Sc2AlF9 (P-3m1), electrons by r2SCAN + spin-orbit coupling (remark: The electrons are so heavy that they may hop rather than move in bands, which the calculation assumes) => thermopower at 600 K for a doping level of 1e+18 cm⁻³ -880 μV/K, thermopower at 600 K for a doping level of 1e+19 cm⁻³ -682 μV/K, thermopower at 600 K for a doping level of 1e+20 cm⁻³ -483 μV/K, thermopower at 600 K for a doping level of 1e+21 cm⁻³ -285 μV/K